First-principles data

Compound & Space group & Method & Result \\
\hline
potassium lithium indium bromide (KLiInBr₃) & P2₁/m, monoclinic & r²SCAN+rVV10 & ΔE_hull 47 meV per atom; cohesive energy per atom 3.04 eV/atom; mass per unit volume 3.34 g/cm3 \\
calcium magnesium nickel antimonide (Ca₂MgNi₄Sb₃) & P4̄m2, tetragonal & r²SCAN & bare Drude plasma energy 4.00 eV; minimum unscreened plasma energy over polarizations 3.73 eV; lowest plasmon frequency 14.70 eV; localized surface plasmon resonance quality factor −ε_1/ε_2 at 633 nm 0.36; solar absorptance at zero transmittance 45 %; T_vis of a 10 nm film 43 % \\